{"formula": "TbZrSe2", "sg": "R-3m", "xc": "DFT-r2SCAN", "bulk modulus [GPa]": 91}
{"formula": "TaHgBa₂O₆", "sg": "#225", "xc": "r²SCAN+rVV10", "shear modulus of elasticity [GPa]": 32, "modulus of elasticity in tension [GPa]": 89}
{"formula": "V₃O₇F", "sg": "#59", "case": "(001) slab", "xc": "DFT-r2SCAN", "surface energy [J/m2]": 0.13}
{"formula": "NaIn5Te6", "sg": "P-3m1", "case": "spin-orbit: if heavy", "xc": "the Boltzmann equation for a metal (on r²SCAN's electron-phonon coupling, with PBEsol's spin-orbit correction)", "r2SCAN electron-phonon resistivity at 300 K, SOC-corrected where applicable [μΩ·cm]": 48.79, "intrinsic (phonon-limited) resistivity along the easy transport direction at 300 K [μΩ·cm]": 34.17, "ratio of the resistivity along the least conductive direction to that along the most conductive": 9.87, "r2SCAN electron mean free path at 300 K, including any spin-orbit correction [nm]": 5.1, "electron transport relaxation time τ_tr at 300 K (Drude model, r2SCAN, incl. any SOC correction) [fs]": 5.9, "r2SCAN square-wire resistivity ρ (w = 8 nm, T = 300 K, any SOC correction included) [μΩ·cm]": 47.6}
{"formula": "SrAl3", "sg": "R-3m", "xc": "DFT-r2SCAN", "ΔE_f [eV/atom]": -0.23}
{"formula": "lanthanum monosulfide", "sg": "#194", "case": "(101̄2) slab", "xc": "DFT-r2SCAN", "work function Φ [eV]": 2.25, "experiment": "LaS (phase not stated): work function 3.73 eV (1500 K, thermionic emission)"}
{"formula": "titania", "sg": "#12", "xc": "DFT-r2SCAN", "Debye velocity v_D [km/s]": 3.42, "maximum speed of sound in any direction [km/s]": 9.47, "lowest elastic wave velocity along any direction [km/s]": 2.09, "polycrystalline specific acoustic impedance ρv_L [MRayl]": 21.5, "κ_min (Cahill, 300 K) [W/(m K)]": 1.12}
{"formula": "GaMg₂AgS₄", "sg": "#121", "xc": "DFT-r2SCAN", "bulk modulus [GPa]": 63}
{"formula": "U2V2C3", "sg": "C2/m", "case": "(100) surface", "xc": "DFT-r2SCAN", "work function Φ [eV]": 3.68}
{"formula": "Sr₃NaCBr₃", "sg": "#214", "xc": "DFT-HSE06", "calculated band gap [eV]": 0.94}
{"formula": "Te₇S", "sg": "#154", "case": "temperature: 600, bands: hse06, carriers: electrons, doping: 19", "xc": "strained cells' stresses (r²SCAN+rVV10)", "P-wave modulus (AMSET input) [GPa]": 38}
{"formula": "ScHf₂Pt₃SnGeBi", "sg": "#44", "xc": "DFT-HSE06", "calculated band gap [eV]": 0.97}
{"formula": "MgK₂GeO₄", "sg": "#29", "xc": "DFT-HSE06", "calculated band gap [eV]": 5.35}
{"formula": "CoAlB₂O₆", "sg": "#148", "xc": "HSEsol", "ΔE_f [eV/atom]": -2.43}
{"formula": "Cs3SrBiZrTe3", "sg": "P21/c", "case": "temperature: 300", "xc": "DFT-r2SCAN", "c-axis κ_lat at 300 K from first-principles Boltzmann transport (r²SCAN) [W/(m K)]": 0.18}
{"formula": "NaAg3In4S8", "sg": "R-3m", "case": "(01-15) surface", "xc": "DFT-r2SCAN", "remark": "perhaps lowered by a distortion", "surface energy [J/m2]": 0.48}
{"formula": "WThO₅", "sg": "#2", "xc": "r²SCANh", "calculated direct band gap [eV]": 4.52, "calculated E_g^SOC [eV]": 4.32, "mass density [g/cm^3]": 8.70, "E_compound − E_competing phases [meV per atom]": 38}
{"formula": "GaTlF₆", "sg": "#148", "xc": "DFT-r2SCAN", "mass density [g/cm^3]": 6.05, "E_compound − E_competing phases [meV per atom]": 14, "atomization energy per atom [eV/atom]": 3.71}
{"formula": "dimanganese arsenide", "sg": "#129", "xc": "DFT-r2SCAN", "remark": "the magnetic order is undecided", "max. atomic moment [μ_B]": 3.99, "magnetic polarization J [T]": 0.00, "modulus of the electron spin polarization P(E_F) [%]": 0.00, "min(E_non-FM) − E_FM [meV per magnetic atom]": -121, "experiment": "ordered moment 3.5 μB (Cu2Sb (C38) type, for Mn, 298 K, B site, neutron diffraction)"}
{"formula": "LaY3C2S2", "sg": "R-3m", "xc": "DFT-HSE06", "ΔE_f [eV/atom]": -1.35}
{"formula": "pyrite-type CdSe₂", "xc": "DFT-HSE06", "calculated band gap [eV]": 1.50}
{"formula": "HfTa3N4", "sg": "P-6m2", "xc": "DFT-r2SCAN", "cell volume per atom [Å^3/atom]": 11.0}
{"formula": "CsGe₇P₁₅", "sg": "#160", "xc": "r²SCAN+rVV10", "shear modulus of elasticity [GPa]": 35, "modulus of elasticity in tension [GPa]": 84}
{"formula": "Y7In2CN4", "sg": "P-3m1", "case": "spin-orbit: if heavy", "xc": "linear response in r²SCAN", "electron-phonon mass enhancement parameter λ": 0.38}